Task: estimate the MACE-MPA-0 (machine-learned potential) result for Ge_{Si} in A15 Mo3Si (No. 223) (1/8 substitution).
Answer: substitutional energy 0.65 eV

Task: estimate the PET-OMat-S (machine-learned potential) result for Zr_{Sr} in tetragonal SrAl4 (No. 139) (1/5 substitution).
Answer: substitutional energy 1.67 eV

Q: What does PBEsol give for Zn_{Sc} (next to 2 Se and 4 Te) in monoclinic Ge2Sc2SeTe4 (No. 8) (1/8 substitution)?
A: The substitutional energy is 2.92 eV.

Task: estimate the PBEsol result for P_{Ge} (site 1 of 2) in Ge-III (1/24 substitution) (remark: doubtful).
Answer: substitutional energy 0.18 eV

Task: estimate the PET-MAD-S 1.6 (machine-learned potential) result for S_{N} in rock salt TiN (No. 225) (1/16 substitution).
Answer: substitutional energy 2.81 eV

Q: What does LAK give for Si_{Ga} (site 1 of 2) in monoclinic ordered Ga0.25Al0.75N (No. 8) (1/4 substitution) (remark: doubtful: it includes the strain energy of another functional's geometry)?
A: The substitutional energy is 2.00 eV.

Task: estimate the LDA result for B_{Si} (site 1 of 5) in monoclinic ordered Ge0.1Si0.9 (No. 8) (1/27 substitution) (remark: doubtful: it includes the strain energy of another functional's geometry).
Answer: substitutional energy 0.61 eV

Q: What does PET-OMat-S (machine-learned potential) give for P_{C} in rhombohedral Nb2CAl (No. 166) (1/7 substitution)?
A: The substitutional energy is 1.21 eV.

Q: What does PBE give for Nb_{Hf} (site 1 of 2) in monoclinic HfSiC2 (No. 8) (-1.5% biaxial strain in the (11-20) plane (indexed on the ordered cell), 1 in 8)?
A: The substitutional energy is 0.53 eV.

Task: estimate the PET-MAD-S 1.6 (machine-learned potential) result for Ga_{Si} (next to 2 Ge, 1 Ir and 5 Ni) in monoclinic IrNi3GeSi3 (No. 6) (1/12 substitution).
Answer: substitutional energy 0.20 eV

Q: What does PBE+D3(BJ) give for Lu_{Hf} in 1T-HfS2 (+3% (0001) epitaxial strain, dopant fraction 1/9)?
A: The substitutional energy is 0.24 eV.

Q: What does PET-OMat-S+D3(BJ) (machine-learned potential) give for Al_{Zn} (site 4 of 4) in monoclinic ordered Mg0.375Zn0.625O (No. 8) (1/10 substitution)?
A: The substitutional energy is -2.50 eV.

Task: estimate the PET-OMat-S (machine-learned potential) result for Al_{Si} (site 5 of 5) in triclinic ordered Si0.5Ge0.5 (No. 1) (1/15 substitution).
Answer: substitutional energy 0.26 eV

Q: What does PET-OMAD-S (machine-learned potential) give for Hf_{Ta} (site 3 of 3) in monoclinic Ta5NbC6 (No. 10) (1/10 substitution)?
A: The substitutional energy is -0.92 eV.

Q: What does PBE give for Co_{Si} (site 2 of 5) in trigonal CSi5 (No. 156) (1/20 substitution)?
A: The substitutional energy is 0.68 eV.

Q: What does PET-OMAD-S (machine-learned potential) give for Sb substituting for Si (site 3 of 5) in SiC (P3m1) (1 in 20)?
A: The substitutional energy is 3.54 eV.